First-principles data

With r²SCAN, we obtain for Rb<sub>2</sub>AcF<sub>5</sub> (space group Cmcm, orthorhombic) a volumetric mass density of 5.17 g/cm3 and an E<sub>coh</sub> of 4.85 eV per atom.
Calculations on the (110) surface of Fe3Ge (space group Fm-3m) (slab: large) with the study of adsorption in BEEF-vdW (on RPBE's structures) yield a σ<sub>BEEF</sub>-vdW(ΔE<sub>ads</sub>(N)) of 0.30 eV, a σ<sub>BEEF</sub>-vdW(ΔE<sub>ads</sub>(O)) of 0.20 eV and a σ<sub>BEEF</sub>-vdW(ΔE<sub>ads</sub>(N) − ΔE<sub>ads</sub>(O)) of 0.26 eV.
With HSE06, we obtain for strontium thorate (space group R3c, rhombohedral) a calculated direct gap E<sub>g</sub>^dir of 5.22 eV.
With r²SCAN, we obtain for Mn<sub>3</sub>P (space group I-4, tetragonal) an enthalpy of formation of -0.39 eV per atom.
With r2SCAN+U, we obtain for cryolite-type Na3CuF6 (space group P21/c) a shear modulus of 28 GPa and a Young's modulus E of 72 GPa.
With HSE06, we obtain for Al<sub>3</sub>BN<sub>4</sub> (space group Pmn2<sub>1</sub>, orthorhombic) a calculated energy band gap of 5.79 eV.
Calculations on Ra<sub>2</sub>Zr<sub>6</sub>N<sub>9</sub> (space group P-31m, trigonal) with r²SCAN yield a bulk modulus K of 149 GPa.
Calculations on Pr<sub>2</sub>CuGe<sub>6</sub> (space group C2/m, monoclinic) with r²SCAN yield an enthalpy of formation of -0.54 eV per atom.
Calculations on Fe<sub>2</sub>HfAl (space group Fm-3m, cubic) (double counting: fixed, kelvin: 600) with r2SCAN+DMFT at 600 K with a fixed double counting, paramagnetic yield a paramagnetic DMFT band gap of 0.0 eV.
Calculations on BiInO3 (space group Pnma) with r²SCAN yield an enthalpy of formation of -1.52 eV per atom.
Calculations on the (001) surface of Pt2Cu (space group C2/m) with r2SCAN+rVV10 yield an E<sub>surf</sub> of 2.06 J m-2.
With HSE06, we obtain for Mg2CdBeS4 (space group Pmn21) a calculated direct gap E<sub>g</sub>^dir of 3.97 eV.
Calculations on Ga5Al3GeO14 (space group Cm) with r²SCAN yield a volumetric mass density of 5.14 g/cm3, a decomposition energy ΔE<sub>d</sub> (compound minus competing phases) of 7 meV/atom and an E<sub>coh</sub> of 5.43 eV per atom.
Calculations on Sr<sub>4</sub>Mg<sub>20</sub>Ge<sub>15</sub> (space group P4/m, tetragonal) with r²SCAN yield a volumetric mass density of 3.55 g/cm3, an E<sub>coh</sub> of 2.95 eV per atom and a DOS at E<sub>F</sub> of 0.241 per eV per atom.
Calculations on the (011) surface of RuAs (space group Pnma) with r²SCAN (remark: on (011), next to Ru) yield a DFT-r2SCAN reaction barrier for H<sub>2</sub> dissociation from the adsorbed molecular precursor of 0.06 eV, a r2SCAN TS energy for H<sub>2</sub> dissociation relative to the gas-phase molecule and clean surface of -0.35 eV and a r2SCAN dissociative adsorption energy of H<sub>2</sub> (adjacent fragments) of -0.35 eV.
With r²SCAN, we obtain for Mn<sub>2</sub>Fe<sub>3</sub>Sb<sub>4</sub> (space group P4<sub>2</sub>/m, tetragonal) a mean specific surface energy of the Wulff polyhedron of 0.39 J m-2, a dominant facet family's share of the equilibrium crystal shape (ECS) area of 72 %, a flatness of the minimum-surface-energy crystal shape of 1, an elongation of the Wulff shape of 1.7, a sphericity of the Wulff shape of 0.83 and a nanoparticle formation energy (size 5 nm) of 0.086 eV per atom.